Q: What does r²SCAN give for orthorhombic Ni₂ZrY₂ in #71?
A: The states at the Fermi level is 0.94 per eV per atom.